{"formula": "Sc6Bi2PS3", "sg": "C2/m", "xc": "PBEsol", "enthalpy of formation [eV per atom]": -1.44}